Calculated properties

formula  symmetry  system  theory  remark  result
orthorhombic BaIr₂Sn₂  Cmme  Al_{Sn} (4-fold site), 1 in 12  HSE06  -  substitution energy -0.38 eV
Pt3TeSe5  Cm  -  r²SCAN+D3(BJ)  -  density of states within about 0.4 eV of the Fermi level 0.246 states/eV per atom
cubic AgBiMg  F-43m  -  LDA  doubtful: it includes the strain energy of another functional's geometry  formation energy -0.16 eV/atom
(110)-oriented tetragonal GaNi₂Sc₃ surface  P4/mmm  6.7 Å film  r²SCAN  -  density of states within about 0.2 eV of the Fermi level 0.669 states/eV per atom
tetragonal CuN₂P  I-42d  Sn_{P}, 1 in 10  r²SCAN  -  lattice constant a 4.491 Å; lattice constant c 7.873 Å; mean distance from the doped site to its 4 nearest neighbours 2.005 Å; change in volume per atom 3.732 %
orthorhombic Ir₇Nb₅  Pmm2  Ta_{Nb} (site 2 of 3), 10% Ta  TM  -  density of states within about 0.4 eV of the Fermi level 0.805 states/eV per atom
monoclinic Ca₈Cu₃Ni  Pm  -  r²SCAN  -  density 2.613 g/cm³; mean distance to the nearest neighbour 2.797 Å; lattice constant a 6.060 Å; lattice constant b 4.121 Å; lattice constant c 14.50 Å; β of the conventional cell 90.05 °
tetragonal Co₃Ni₃Pt₂  P-4m2  neutral Pt_{Ni} (next to 4 Co, 4 Ni and 4 Pt), 32-atom cell  r²SCAN  -  density of states within about 0.4 eV of the Fermi level 0.800 states/eV per atom; spin polarisation near the Fermi level -65.55 %; net spin moment of the cell 36.47 μB; largest spin moment on one atom 2.146 μB
cubic GaInSeTi₆  F-43m  -  PBEsol  -  formation energy -0.35 eV/atom
orthorhombic Ag₃La₄Pd  Pmm2  neutral Ag_{La} (next to 3 Ag and 4 Pd), 32-atom cell, from the pure elements  r²SCAN  -  formation energy 1.15 eV
orthorhombic vanadium(II) selenide  Cmcm  Cu_{V}, 1 in 16  r²SCAN  -  lattice constant a 3.831 Å; lattice constant b 6.376 Å; lattice constant c 6.003 Å; mean distance from the doped site to its 6 nearest neighbours 2.639 Å; change in volume per atom -0.670 %
trigonal Ag₂PdY₃  P-3m1  -  rMS-RPBEl  -  density of states within about 0.2 eV of the Fermi level 0.627 states/eV per atom
(100)-oriented tetragonal CaFeGe₂Ir surface  I-4m2  8.1 Å film  SOGGA  -  magnetic moment 0.41 μB/atom
hexagonal Al₉CaIr₂  P6/mmm  -  HSE06  -  density of states within about 0.4 eV of the Fermi level 0.143 states/eV per atom
MgRuIrSn  F-43m  Sb substituting for Sn, 12.5% Sb  LDA  -  density of states within about 0.4 eV of the Fermi level 0.415 states/eV per atom
CoNi5Ge2  Pbam  Si substituting for Ge, 1 in 8  LDA  -  density of states within about 0.4 eV of the Fermi level 0.957 states/eV per atom; spin polarisation near the Fermi level -17.11 %; net spin moment of the cell 3.407 μB; largest spin moment on one atom 0.415 μB
cubic InPd  Pm-3m  Ru_{In}, 1 in 16  HSEsol  -  density of states within about 0.4 eV of the Fermi level 0.304 states/eV per atom
tetragonal In₃Ni  P4₂/mnm  -  PET-OMat-S (machine-learned potential)  -  bulk modulus 58 GPa
(101)-oriented tetragonal CoPTa₄ surface  P4/mcc  3.8 Å film  r²SCAN  -  density of states within about 0.2 eV of the Fermi level 0.917 states/eV per atom
trigonal AgLi₃Lu₄Te₈  P-3m1  -  SCAN+rVV10  -  formation energy -1.25 eV/atom
Ti2Al  I4/mmm  Zn substituting for Al, 1 in 9  PET-OMAD-S (machine-learned potential)  -  substitution energy 0.29 eV
trigonal S₄Se₆Sn₄Zr  P3m1  Sb_{Se} (site 4 of 6), 1 in 18  HSE06+D3(BJ)  doubtful  net spin moment of the cell 0.000 μB; largest spin moment on one atom 0.000 μB
(101)-oriented tetragonal Au₄PtY₅ surface  P4/mmm  6.9 Å film  HSE06  doubtful: it includes the strain energy of another functional's geometry  surface energy 1.21 J/m2
cubic Au₃La₃Sb₄  I-43d  Ag_{Au}, 1 in 12  HSE06  doubtful: it includes the strain energy of another functional's geometry  substitution energy 0.58 eV